DFT results

With HSE06, we obtain for a (11$\bar{2}$0) slab of NbZr$_3$N$_4$ [R$\bar{3}$m] (6.4 Å thick layer) a density of electronic states g(E) within roughly 0.2 eV on either side of the Fermi level of 0.358 states/eV per atom. Calculations on V$_{Na}^{×}$ in GaNaBr$_4$ [Pnma] (24-site supercell) with DD-RSH-CAM (remark: doubtful: the run may have ended in a false, metastable or unconverged electronic or spin state) yield a calculated widest gap in the density of states around E$_F$ of 5.371 eV, a calculated gap between the highest occupied and lowest unoccupied levels of 0.000 eV and a largest atomic spin magnetic moment of 0.252 μB. With MS-PBEl, we obtain for Au substituting for Pt (next to 8 Al, 2 Cu and 1 Pt) in Pt2NiCuAl6 [Cm] (1 in 6) (remark: doubtful: it includes the strain energy of another functional's geometry) a substitution energy E$_{sub}$ of 1.56 eV. With r2SCAN+D3(BJ)-ATM, we obtain for a (010) slab of PdIrNb$_2$Si$_2$ [Pmc2$_1$] (14.6 Å thick layer) a calculated E$_{gap}$ of 0.00 eV.